crystal & space group & case & functional & result \\
\hline
Ga3P2As & P63mc & - & PET-MAD-S 1.6+D3(BJ) (machine-learned potential) & average κ$_L$ at 300 K 40.62 W/(m·K); lattice contribution to the thermal conductivity normal to the c axis at 300 K 44.78 W/(m·K); phonon thermal conductivity along the c-axis at 300 K 32.32 W/(m·K); average κ$_L$ at 300 K (isotopically pure) 42.16 W/(m·K) \\
ScAl$_2$N$_3$ & P3m1 & at 8 GPa & PET-MAD-S 1.6+D3(BJ) (machine-learned potential) & average κ$_L$ at 300 K 93.80 W/(m·K); lattice contribution to the thermal conductivity normal to the c axis at 300 K 118.8 W/(m·K); phonon thermal conductivity along the c-axis at 300 K 43.73 W/(m·K); average κ$_L$ at 300 K (isotopically pure) 93.88 W/(m·K) \\
ZrRu$_2$Si & Fm$\bar{3}$m & at 1.5 GPa & PET-MAD-S 1.6 (machine-learned potential) & average κ$_L$ at 300 K 21.47 W/(m·K); average κ$_L$ at 300 K (isotopically pure) 24.27 W/(m·K) \\
MgZn$_2$O$_3$ & I4/mmm & - & r2SCAN & average κ$_L$ at 300 K 14.48 W/(m·K); lattice contribution to the thermal conductivity normal to the c axis at 300 K 16.27 W/(m·K); average κ$_L$ at 300 K (isotopically pure) 14.71 W/(m·K) \\